DFT results

compound & space group & case & method & result \\
\hline
Fe4GeSi3 & R3 & - & PBEsol & cell parameter a 6.277 Å; c 7.755 Å; ρ$_{calc}$ 7.158 g/cc; mean NN distance 2.283 Å; shortest Ge–neighbor distance in the first coordination shell 2.310 Å; longest center-to-vertex distance in the Ge coordination polyhedron 2.773 Å \\
CuLiAgS$_{2}$ & I$\bar{4}$m2, tetragonal & at 4 GPa & r²SCAN & N(E) within ~0.2 eV of E$_{F}$ 0.533 states/eV per atom \\